Simulation summary

r²SCAN gives Hf migration by the vacancy mechanism in V2N [P-31m] (on V's site, paired with a vacancy of V) (remark: not checked against measurements) a solute-vacancy binding energy (positive if they attract) of 0.24 eV.
RPBE on r²SCAN geometries gives Sc diffusion by exchange with a vacancy in TaSi₂ [#180] (substituting for Ta, as a complex with a vacant Ta site) (remark: not checked against measurements) a solute-vacancy binding energy (positive if they attract) of 0.12 eV.
optB86b-vdW on r²SCAN geometries predicts that Ni migration by the vacancy mechanism in RuSi [Pm-3m] (on Si's site, paired with a vacancy of Si) (remark: not checked against measurements; may not be converged with the cell's size) has a solute-vacancy binding energy (positive if they attract) of -0.11 eV.
optB86b-vdW on r²SCAN geometries gives Cr migration by the vacancy mechanism in Mo2C [Pbcn] (on Mo's site, paired with a vacancy of Mo, axes a < c < b) (remark: not checked against measurements) a solute-vacancy binding energy (positive if they attract) of 0.13 eV.
r²SCAN predicts that Na migration by the vacancy mechanism in NbAl3 [I4/mmm] (on Al's site, paired with a vacancy of Al) (remark: not checked against measurements) has a solute-vacancy binding energy (positive if they attract) of -0.09 eV.
r²SCAN gives vanadium diffusion by exchange with a vacancy in Al₃Ni₂ [#164] (substituting for Al, as a complex with a vacant Al site) (remark: not checked against measurements) a solute-vacancy binding energy (positive if they attract) of 0.08 eV.
RPBE on r²SCAN geometries predicts that Cr diffusion by exchange with a vacancy in Ta₂C [#164] (substituting for Ta, as a complex with a vacant Ta site) (remark: not checked against measurements) has a solute-vacancy binding energy (positive if they attract) of 0.23 eV.
RPBE on r²SCAN geometries predicts that Cr migration by the vacancy mechanism in WC [P-6m2] (on W's site, paired with a vacancy of W) (remark: not checked against measurements) has a solute-vacancy binding energy (positive if they attract) of 0.06 eV.
r²SCAN gives La diffusion by exchange with a vacancy in NbSi₂ [#180] (substituting for Si, as a complex with a vacant Si site) (remark: not checked against measurements) a solute-vacancy binding energy (positive if they attract) of 2.77 eV.
r²SCAN gives Ag diffusion by exchange with a vacancy in Al₂Pt [#225] (substituting for Al, as a complex with a vacant Al site) (remark: not checked against measurements) a solute-vacancy binding energy (positive if they attract) of 0.07 eV.
PBEsol on r²SCAN geometries predicts that Mg diffusion by exchange with a vacancy in AlTi₂C [#194] (substituting for Al, as a complex with a vacant Al site) (remark: not checked against measurements) has a solute-vacancy binding energy (positive if they attract) of 0.02 eV.
optB86b-vdW on r²SCAN geometries gives Ir diffusion by exchange with a vacancy in MoN [#62] (replacing molybdenum, paired with a molybdenum vacancy, with b < c < a) (remark: not checked against measurements; the perfect host can distort, which makes this less sure) a solute-vacancy binding energy (positive if they attract) of 0.58 eV.